| Crystal | System | Theory | Remark | Oxygen-17 quadrupolar coupling C_Q [MHz] | Asymmetry η$_Q$ of the quadrupole coupling tensor |
|---|---|---|---|---|---|
| a-InGaZnO$_4$ (low density, 5.24 g/cc) | O atom (neighbours Ga at 1.83 Å (which has 4 O), In at 1.99 Å (4 O), Zn at 2.04 Å (4 O); 2.85 Å from the defect) at an O vacancy (charge 0; the missing O was bonded to 2 In and 1 Zn; nearest metals In at 1.8 Å, Zn at 2.1 Å, In at 2.5 Å, Ga at 3.1 Å and Ga at 3.6 Å) | LAK on r2SCAN geometries | such values missed their lab check; a learned potential made the glass | 4.71 | 0.84 |